Q: What does vdW-DF give for a freestanding sheet of Nb1 S1 Se1 (space group #160) (2 layers)?
A: The computed bandgap energy is 0.0 eV.

Task: estimate the HSE06@PBE result for a sheet of AsSbSe2Te (space group R3m) (3 layers) (remark: doubtful).
Answer: ionization energy 5.3 eV

Task: estimate the PET-OMat-S (machine-learned potential) result for Al3 Pt1 (space group #221).
Answer: volume per atom 15 Å³ per atom

Q: What does PW91 give for the (100) surface of Sr2HfRuO6 (space group I4/m) (5.6 Å film)?
A: The maximum spin magnetic moment on a single atom is 1.275 Bohr magnetons.

Task: estimate the LAK result for the (110) surface plane of N5 Sc4 Y1 (space group #87) (15.3 Å film).
Answer: computed lowest direct bandgap 0.878 eV

Task: estimate the DFT-PBE result for the Va_N^0 defect (site 1 of 2) in beta-Ge3N4 (42-atom cell).
Answer: net spin magnetization integrated over the cell 0.927 Bohr magnetons and maximum spin magnetic moment on a single atom 0.045 Bohr magnetons

Q: What does DFT-PBE give for the Co_Ge^0 defect in Co7 Ge6 Ti4 (space group #229) (34-atom cell)?
A: The electronic density of states near the Fermi level (within about 0.4 eV) is 0.685 states/eV per atom, the spin polarisation of the electronic states near the Fermi level is 2.90 %, the net spin magnetization integrated over the cell is 2.854 Bohr magnetons and the maximum spin magnetic moment on a single atom is 1.534 Bohr magnetons.

Task: estimate the DFT-PBE result for the (010) surface plane of FeB-type HfSi (space group #62) (5.6 Å film).
Answer: E_vac − E_F 4.0 eV

Task: estimate the DFT (r2SCAN) result for Zr substituting for La in LaPd2Ge2 (space group I4/mmm) (1 in 5).
Answer: a-axis lattice constant 4.312 Å, unit-cell edge length c 10.19 Å, mean distance between the dopant and its 16 nearest neighbours 3.277 Å and volumetric strain based on volume per atom -2.682 %

Q: What does BLYP give for C2 Nb1 Ta1 (space group #123)?
A: The bulk modulus K is 287 GPa.

Task: estimate the hybrid DFT (HSE06) result for the (10-10) surface plane of Ge3 Sn1 (space group #164) (3.6 Å film, hydrogen-capped).
Answer: computed lowest direct bandgap 1.913 eV

As measured, In1 N1 (P63mc) has an electron affinity of 5.8 eV.
Task: estimate the DFT-PBE result for the (110) surface plane of In1 N1 (space group #216) (10.7 Å film).
Answer: CBM depth below vacuum 4.8 eV